Within r²SCAN, Ba2ScGaSe5 (space group Cmc21) is found to have a modulus of elasticity in shear of 21 GPa and a modulus of elasticity in tension of 54 GPa. Within r²SCAN+rVV10, Cs2Te (caesium telluride) (space group Pnma, #62) is found to have a mean atomic volume of 48.6 Å³ per atom. Within r²SCAN, NaTi9Ta4NS25 (space group P3, #143) is found to have a crystallographic density Dx of 3.74 g/cm3, a formation energy with respect to competing phases of 22 meV atom⁻¹, a cohesive energy per atom of 5.26 eV per atom and a density of states at the Fermi level of 0.36 per eV per atom. LaScGe(10-10) surface (space group P-62m, #189) was studied in r²SCAN, where its surface energy per unit area equals 1.11 J/m^2. The (001) surface of La3IrO6 (space group P21/c) was studied in r²SCAN (remark: may be polar), where its surface energy per unit area equals 1.04 J/m^2. Within G₀W₀@r²SCAN, TlMgF3 (thallium magnesium trifluoride) (space group Fd-3m, #227) is found to have a computed Eg^G₀W₀ of 2.99 eV. Within r²SCAN, Fe10BeZn (space group P4/mmm, #123) is found to have a site magnetic moment (max.) of 2.82 Bohr magnetons, a Js of 2.19 T, a spin polarization ratio at the Fermi energy (absolute value) of 45 % and a magnetic energy difference ΔE = E_other − EFM (lowest-energy other order) of 47 meV per magnetic atom. Within r²SCAN, Ag7Ga8MoTe4S12 (space group P1, #1) is found to have a crystallographic density Dx of 5.08 g/cm3, a formation energy with respect to competing phases of 130 meV atom⁻¹ and a cohesive energy per atom of 3.37 eV per atom. Si3AsH6 (space group P-3, #147) was studied in r²SCAN, where its mean atomic volume equals 24.8 Å³ per atom. Within r²SCAN, ThCu4Cd (space group F-43m, #216) is found to have a mean atomic volume of 16.2 Å³ per atom. Within r²SCAN, NiFeTe (space group R3m, #160) is found to have a net magnetic moment μ of 0.00 μB per atom. Within r²SCAN+rVV10, the (001) surface of BaAg2GeS4 (space group Ama2) is found to have a surface energy per unit area of 0.67 J/m^2. MnScN (space group P4/mmm) was studied in r²SCAN, where its mean atomic volume equals 12.5 Å³ per atom. V2O5·3H2O (space group C2) was studied in r²SCAN+rVV10, where its mean atomic volume equals 11.2 Å³ per atom. PdO2 (palladium(IV) oxide) (space group P63mc, #186) was studied in r²SCAN, where its bulk modulus B equals 63 GPa. Within HSE, Ba3Si4Te (space group I4/mcm, #140) is found to have a computed direct band gap of 1.28 eV. LaIrIn(0001) surface (space group P63/mmc, #194) was studied in r²SCAN (remark: on the La side of (0001), C next to La, H to Ir), where its r2SCAN final-state (FS) energy of CH4 split into neighbouring adsorbates equals -0.37 eV. SrMg2N2 (space group C2/m, #12) was studied in r²SCAN, where its crystallographic density Dx equals 3.78 g/cm3 and its cohesive energy per atom equals 3.81 eV per atom. LaTaO4 (lanthanum orthotantalate) (space group Pna21, #33) was studied in r²SCAN, where its electron self-trapping energy equals 0.11 eV and its energy of the self-trapped electron level below the conduction band edge equals 0.71 eV. The (121) surface of ZnPtV2O8 (space group Pnnm) (on: cation) was studied in r²SCAN+U (remark: with the H2O split), where its E_ads(H2O) on a metal or metalloid ion equals -2.10 eV and its cation-site adsorption energy of H2O relative to that of NH3 equals 0.76 eV. LiSr3AlSb2Se2 (space group P2/m, #10) was studied in r²SCAN, where its crystallographic density Dx equals 4.40 g/cm3, its formation energy with respect to competing phases equals 8 meV atom⁻¹ and its cohesive energy per atom equals 3.80 eV per atom. Within r²SCAN, CaReB4(041) surface (space group Pbam, #55) is found to have a surface energy per unit area of 2.17 J/m^2. Within r²SCAN+rVV10, the (021) surface of Gd3Ir (space group Pnma) is found to have a surface energy per unit area of 1.18 J/m^2. CsCl-type PdIn (compare: mixture) was studied in BEEF-vdW against the same mixture relaxed again, where its ΔE vs. competing-phase mixture (BEEF-vdW) equals -8 meV atom⁻¹.